GGA-PBE predicts that monoclinic Sb2FeAlO6 in C2/m, #12 (remark: doubtful) has a maximum local spin moment of 2.164 μ_B.
r2SCAN meta-GGA predicts that HfMoCSi in R3m has a formation energy from the elements of -0.42 eV atom⁻¹.